Calculated properties

the Ti-Ta-Ru compound Ti2Ta2Ru in I4/mmm was studied in PBEsol, where its lowest optical phonon at the zone centre (negative if imaginary) equals 98.50 cm⁻¹.